With r2SCAN-D4//ωB97X-D3(BJ), we obtain for the electron-induced cleavage of a free Sn(NH2)3 molecule into neutral Sn(NH2)2, the NH2⁺ fragment ion and 2 outgoing electrons (remark: not checked against measurements) a thermodynamic threshold energy at 0 K of 12.36 eV.
With PBE0-D3(BJ) on r2SCAN+rVV10 geometries, we obtain for one He atom in amorphous TiO2 (at one cell's lowest site, centred 2.41 Å from the nearest atom of the undisturbed glass, closest contact He to O 2.46 Å) (remark: not checked against measurements; a learned potential made the glass) an insertion energy (from the gas phase, negative when bound) of 0.12 eV.
Calculations on a single Ta-for-Zr substitution 4.3 Å under the terminating Si plane of ZrSi2(021) (axes c < a < b) with RPBE on rescaled rev-vdW-DF2 geometries (remark: the same calculation in rev-vdW-DF2 missed its lab check on pure metals) yield a substitution energy of Ta for Zr relative to bulk Ta and bulk Zr of 1.00 eV and an E_seg (vs. equivalent site 4.6 Å deep, negative when this site is preferred) of -0.01 eV.
With PBEsol (partly with r2SCAN force constants) + T-matrix and Boltzmann transport, we obtain for a Be-for-Al substitution (BeAl) in aluminum antimonide (AlSb) (q = -1, defect density 1×10²⁰ cm⁻³, without phonon-carrier scattering) (remark: the same calculation in r2SCAN missed its lab check on dopants that give free carriers) a phonon thermal conductivity at room temperature with the defect's mass mismatch but unchanged force constants of 39.4 W/m·K.